Simulation summary

Crystal; Symmetry; Case; Functional; Remark; Work function [eV]
monoclinic Ta3S5Te; Cm; 2D form, 1 layer; PBE+D3(BJ); doubtful; 5.25
tetragonal NbTaTiC3; I4mm; (110)-oriented surface, 8.8 Å film; PBE; -; 3.78
tetragonal Ni2HfSi2; I4/mmm; (100)-oriented surface, 7.4 Å film; PBE; -; 4.67
tetragonal TiTaC2; P4/mmm; (110)-oriented surface, 8.8 Å film; PBEsol; -; 3.94
orthorhombic ordered Hf0.5Ti0.5GeSi; F222; (110)-oriented surface, 6.5 Å film; optB88-vdW; -; 4.68
orthorhombic AlGa2AsSb2; Imm2; (010)-oriented surface, 6.4 Å film; WC; doubtful; 4.64
AlTh2; -; slab model of the (101) surface, about 11 Å thick, with La for the outermost Th; PBEsol; -; 2.94
monoclinic SnNbS2Se2; Pm; 2D form, 3 layers; r²SCAN+rVV10; -; 5.56